First-principles data

Q: What does LDA give for Nb_Ti in Hf₃ZrTi₂N₆ (No. 2) (substitution level 1/4) (remark: doubtful: it includes the strain energy of another functional's geometry)?
A: The energy of substitution is 1.34 eV.

Task: estimate the r²SCAN result for ordered Al₀.₂₅Ga₀.₇₅Sb (No. 215).
Answer: bulk modulus K 55 GPa

Task: estimate the PW91 result for neutral Va_Ti (site 4 of 5) in Ti₇NiSi₈ (No. 8) (32-atom cell, chemical potentials of the pure elements) (remark: doubtful: it includes the strain energy of another functional's geometry).
Answer: formation energy E_f 2.96 eV

Q: What does GGA-PBEsol give for neutral Va_N (site 1 of 4) in ordered In₀.₂₅Ga₀.₇₅N (No. 156) (supercell size: 32 atoms) (remark: doubtful)?
A: The net spin magnetisation per cell is 0.132 μB and the largest local spin magnetic moment μ_spin is 0.014 μB.